## TiTaW2Mo4 (R-3m)
r²SCAN results
formation energy from the elements: -0.14 eV/atom

## W3Te2S4 (P1)
MACE-MPA-0 (machine-learned potential) results
remark: doubtful: it includes the strain energy of another functional's geometry
formation energy from the elements: -0.52 eV/atom

## Li4ZnCuAl2 (Cmmm)
PBEsol results
formation energy from the elements: -0.10 eV/atom

## AlIn3Sb4 (P-43m, cubic)
SCAN+rVV10 results
formation energy from the elements: -0.15 eV/atom

## Rb2CaThO4 (P2/m, monoclinic)
r2SCAN+rVV10 results
formation energy from the elements: -2.90 eV/atom

## VAg3 (Pm-3m, cubic)
MS1 results
formation energy from the elements: 0.17 eV/atom

## Ca6Mg2O (Fm-3m, cubic)
r2SCAN+D4 results
remark: doubtful: it includes the strain energy of another functional's geometry
formation energy from the elements: -0.69 eV/atom

## MgSnO3 (P2_1/m, monoclinic)
HSE06 results
formation energy from the elements: -2.13 eV/atom

## ScHfAl (P4/nmm)
PET-OMat-S (machine-learned potential) results
formation energy from the elements: -0.19 eV/atom

## AgZn2Ga (R3m, rhombohedral)
HSE06 results
formation energy from the elements: 0.00 eV/atom

## BeAgAuGeS4 (I-4)
r²SCAN results
formation energy from the elements: -0.41 eV/atom

## ScAsS (P4/nmm, tetragonal)
PBEsol results
formation energy from the elements: -1.43 eV/atom

## Sn3ZnSeTe3 (Amm2, orthorhombic)
PET-MAD-S 1.6 (machine-learned potential) results
formation energy from the elements: -0.32 eV/atom

## Ag4Zn2InGa (Cmmm)
HSE06 results
formation energy from the elements: -0.01 eV/atom

## AgHg2InSeS3 (Cm)
PET-OMat-S (machine-learned potential) results
formation energy from the elements: -0.27 eV/atom

## Cr2Pt3 (I4/mmm, tetragonal)
OFR2 results
remark: doubtful
formation energy from the elements: -0.18 eV/atom

## ScIrFeGa (F-43m, cubic)
MACE-MPA-0 (machine-learned potential) results
formation energy from the elements: -0.48 eV/atom

## AlTaW4 (Cmmm, orthorhombic)
HSE06 results
formation energy from the elements: 0.01 eV/atom

## Sc2Tl2SSe3 (P3m1, trigonal)
r²SCAN results
formation energy from the elements: -1.50 eV/atom

## Li2SnF6 (P-31m, trigonal)
RPA@r2SCAN results
formation energy from the elements: -2.93 eV/atom

## PtAg (Pmmn)
PBEsol results
formation energy from the elements: 0.00 eV/atom

## ZrPdIn (Cmcm, orthorhombic)
PBEsol results
formation energy from the elements: -0.58 eV/atom

## BaCaLi2P2 (P-3m1, trigonal)
r²SCAN results
formation energy from the elements: -1.15 eV/atom

## LaAg3Zn (Cm, monoclinic)
PET-OMat-S (machine-learned potential) results
formation energy from the elements: -0.24 eV/atom